At the r²SCAN level, CuGaSeS (I2$_1$2$_1$2$_1$) shows a lattice thermal conductivity in its best direction at 300 K by the Boltzmann equation in r2SCAN of 7.27 W/(m K). According to r²SCAN+rVV10, AgMg$_2$GaTe$_4$ (I-42m) has a lattice thermal conductivity in its best direction at 300 K by the Boltzmann equation in r2SCAN of 2.57 W/(m K). According to r²SCAN, trirutile-type magnesium tantalate has a lattice thermal conductivity in its best direction at 300 K by the Boltzmann equation in r2SCAN of 7.05 W/(m K). At the r²SCAN level, K2PbIn2O6 (Cmcm) (temperature: 300) shows a lattice thermal conductivity in its best direction at 300 K by the Boltzmann equation in r2SCAN of 6.30 W/(m K), a mean lattice thermal conductivity with one isotope of each element at 300 K by the Boltzmann equation in r2SCAN of 4.94 W/(m K), a share of the heat-carrying phonons' scattering that is by four-phonon collisions at 300 K by the Boltzmann equation in r2SCAN of 6.7 %, a free path beyond which half of the heat is carried at 300 K by the Boltzmann equation in r2SCAN of 36.0 nm, a lattice thermal conductivity along a at 300 K by the Boltzmann equation in r2SCAN of 6.23 W/(m K) and a lattice thermal conductivity along b at 300 K by the Boltzmann equation in r2SCAN of 6.30 W/(m K). According to r²SCAN+rVV10, SrZnOSe (P6$_3$mc) has a lattice thermal conductivity in its best direction at 300 K by the Boltzmann equation in r2SCAN of 6.16 W/(m K). According to r²SCAN, antiperovskite Ca$_3$SnO (Pm-3m) has a lattice thermal conductivity in its best direction at 300 K by the Boltzmann equation in r2SCAN of 6.95 W/(m K). According to r²SCAN, ordered AgIn$_{0.5}$Al$_{0.5}$Se$_2$ (I-4) has a lattice thermal conductivity in its best direction at 300 K by the Boltzmann equation in r2SCAN of 0.68 W/(m K). According to r²SCAN+rVV10, TlSe-type thallium indium disulfide has a lattice thermal conductivity in its best direction at 300 K by the Boltzmann equation in r2SCAN of 2.07 W/(m K). According to r²SCAN, 2H-SiC (P63mc) has a lattice thermal conductivity in its best direction at 300 K by the Boltzmann equation in r2SCAN of 501.83 W/(m K). At the r²SCAN+rVV10 level, BiSbTe$_3$ (R3m) shows a lattice thermal conductivity in its best direction at 300 K by the Boltzmann equation in r2SCAN of 1.84 W/(m K). At the r²SCAN+rVV10 level, AgAl5Te8 (P-42m) shows a lattice thermal conductivity in its best direction at 300 K by the Boltzmann equation in r2SCAN of 3.52 W/(m K). According to r²SCAN, lanthanum zirconate (La$_2$Zr$_2$O$_7$) (Fd-3m) (temperature: 300) has a lattice thermal conductivity in its best direction at 300 K by the Boltzmann equation in r2SCAN of 2.32 W/(m K), a mean lattice thermal conductivity with one isotope of each element at 300 K by the Boltzmann equation in r2SCAN of 2.33 W/(m K), a share of the heat-carrying phonons' scattering that is by four-phonon collisions at 300 K by the Boltzmann equation in r2SCAN of 14.6 %, a free path beyond which half of the heat is carried at 300 K by the Boltzmann equation in r2SCAN of 16.5 nm, a lattice thermal conductivity along a at 300 K by the Boltzmann equation in r2SCAN of 2.32 W/(m K) and a lattice thermal conductivity along b at 300 K by the Boltzmann equation in r2SCAN of 2.32 W/(m K). Measurements on it find a thermal conductivity of 1.6 W/(m K) (pyrochlore, approximate). According to r²SCAN+rVV10, ScSb$_3$Te$_6$ (R-3m) has a lattice thermal conductivity in its best direction at 300 K by the Boltzmann equation in r2SCAN of 1.91 W/(m K). According to r²SCAN, magnesium tetraboride (MgB$_4$) (Pnma) has a lattice thermal conductivity in its best direction at 300 K by the Boltzmann equation in r2SCAN of 16.83 W/(m K). At the r²SCAN level, half-Heusler TaRuSb shows a lattice thermal conductivity in its best direction at 300 K by the Boltzmann equation in r2SCAN of 22.43 W/(m K). At the r²SCAN level, pyrite-type GeN$_2$ (Pa-3) shows a lattice thermal conductivity in its best direction at 300 K by the Boltzmann equation in r2SCAN of 77.24 W/(m K).